Formula  System  Functional  Remark  Result
NbI5* + SiH3* → NbI4* + SiH3I* step on the (10-12) surface of NbSi2 with Si termination  -  harmonic transition-state theory on rev-vdW-DF2  this method missed its lab check on barriers; the surface itself rearranges; only an estimate, as no saddle converged  300 °C reverse rate constant per site at unit coverages, log10(k/s⁻¹) 4.3
elementary step CH3CH(CH3)CH2CH(CH3)CH3* + * → CH3CH(CH3)CH2C(CH3)CH3* + H* on Ru(10-15)  -  harmonic transition-state theory on RPBE//rev-vdW-DF2  -  300 °C reverse rate constant per site at unit coverages, log10(k/s⁻¹) 7.1; log₁₀ of the surface reaction probability per collision from the gas phase at 300 °C -13.3
SiF3N(CH3)2(ads) → N(CH3)2(ads) + SiF3(ads) on Si-terminated t-MoSi2(112)  -  harmonic transition-state theory on RPBE//rev-vdW-DF2  -  300 °C reverse rate constant per site at unit coverages, log10(k/s⁻¹) -5.2; log₁₀ of the surface reaction probability per collision from the gas phase at 300 °C -15.2
surface reaction CH3C(CH2)(CH3)N_ads → CH3C(CH3)N_ads + CH2_ads on TaSi2(10-12), Si termination  -  harmonic transition-state theory on r²SCAN+rVV10//rev-vdW-DF2  the same calculation in rev-vdW-DF2 missed its lab check on barriers; the surface itself rearranges; the barrier may be far too high, as the path may not begin at the reactant's lowest pose  300 °C reverse rate constant per site at unit coverages, log10(k/s⁻¹) 2.6
reaction Ti(N(CH3)2)2(Cp)* → Ti(N(CH3)2)2* + (Cp)* on Al-terminated γ-TiAl(110)  -  harmonic transition-state theory on r²SCAN+rVV10//rev-vdW-DF2  the same calculation in rev-vdW-DF2 missed its lab check on barriers; the energy of spin polarization is rev-vdW-DF2's; the saddle has no imaginary mode on a rigid slab; DFT didn't follow the whole path; the slab's lower magnetic state isn't used  300 °C reverse rate constant per site at unit coverages, log10(k/s⁻¹) 4.9
decomposition SiClI2* → SiClI* + I* over MnP-structured RhSi (011), Si termination, axes b < a < c  -  harmonic transition-state theory on rev-vdW-DF2  this method missed its lab check on barriers; no saddle, as the path falls straight to the products; a reactant or product has no intact minimum  300 °C reverse rate constant per site at unit coverages, log10(k/s⁻¹) 7.6
MoO(HCl)(NH)Cl2* → MoO(NH)Cl2* + HCl* on the Mo/N-terminated β-Mo2N(001) surface  -  harmonic transition-state theory on optB88-vdW//rev-vdW-DF2  the same calculation in rev-vdW-DF2 missed its lab check on barriers; a lower minimum than the products' lies just after the saddle; only an estimate, as no saddle converged  300 °C reverse rate constant per site at unit coverages, log10(k/s⁻¹) 9.8
elementary step Zn(C2H5)Cl* + * → Zn(C2H5)* + Cl* on Ir(111)  -  harmonic transition-state theory on rev-vdW-DF2  this method missed its lab check on barriers  300 °C reverse rate constant per site at unit coverages, log10(k/s⁻¹) 10.6; log₁₀ of the surface reaction probability per collision from the gas phase at 300 °C 0.0
Langmuir–Hinshelwood step NH3* + Cl* → NH2* + HCl* on the (110) surface of Mo precovered with 5.3 Cl per nm²  supercell area of 1.12 nm²  harmonic transition-state theory on RPBE//rev-vdW-DF2  an adsorbed state may be short-lived  300 °C reverse rate constant per site at unit coverages, log10(k/s⁻¹) 11.2
the reaction Al(hfac)I* → AlI* + hfac* on Al-terminated θ-CuAl2(001)  hfac: hexafluoroacetylacetonate  harmonic transition-state theory on r²SCAN+rVV10//rev-vdW-DF2  the same calculation in rev-vdW-DF2 missed its lab check on barriers; the surface itself rearranges; the saddle has no imaginary mode on a rigid slab  300 °C reverse rate constant per site at unit coverages, log10(k/s⁻¹) 9.3
bond scission of adsorbed SiFN(CH3)2 that gives N(CH3)2* and SiF* on Si-terminated C54-type TiSi2(111)  -  harmonic transition-state theory on optB88-vdW//rev-vdW-DF2  the same calculation in rev-vdW-DF2 missed its lab check on barriers; a lower minimum than the products' lies just after the saddle  300 °C reverse rate constant per site at unit coverages, log10(k/s⁻¹) 10.1
the reaction SiH3N(C(CH3)(NCH(CH3)2))(CH(CH3)2)* → iPr-amd* + SiH3* on Si-terminated NiSi2(111)  iPr-amd: N,N'-diisopropylacetamidinate  harmonic transition-state theory on RPBE//rev-vdW-DF2  -  300 °C reverse rate constant per site at unit coverages, log10(k/s⁻¹) -3.1; log₁₀ of the surface reaction probability per collision from the gas phase at 300 °C -21.3
H loss from cyclo[CH(CH3)CH2CH2CH2CH2]* to the surface, giving cyclo[C(CH3)CH2CH2CH2CH2]* + H*, on Al/Sc-terminated Al3Sc(111)  -  harmonic transition-state theory on RPBE//rev-vdW-DF2  -  300 °C reverse rate constant per site at unit coverages, log10(k/s⁻¹) 7.4; log₁₀ of the surface reaction probability per collision from the gas phase at 300 °C -18.6
dissociation of adsorbed Al(Me-amd)I2 into adsorbed AlI2 and adsorbed Me-amd on the Al/Ir-terminated (110) surface of IrAl  Me-amd: N,N'-dimethylacetamidinate  harmonic transition-state theory on optB88-vdW//rev-vdW-DF2  the same calculation in rev-vdW-DF2 missed its lab check on barriers  300 °C reverse rate constant per site at unit coverages, log10(k/s⁻¹) 13.1; log₁₀ of the surface reaction probability per collision from the gas phase at 300 °C 0.0
elementary step RhF6* + Zn* → RhF5* + ZnF* on Rh(111)  -  harmonic transition-state theory on rev-vdW-DF2  this method missed its lab check on barriers; the path may rise further; only an estimate, as no saddle converged  300 °C reverse rate constant per site at unit coverages, log10(k/s⁻¹) -3.3
surface reaction WF6(ads) + BH2(ads) → WF5(ads) + BH2F(ads) on W(110)  -  harmonic transition-state theory on optB88-vdW//rev-vdW-DF2  the same calculation in rev-vdW-DF2 missed its lab check on barriers; the path may rise further; only an estimate, as no saddle converged; further bonds break past the saddle  300 °C reverse rate constant per site at unit coverages, log10(k/s⁻¹) -4.0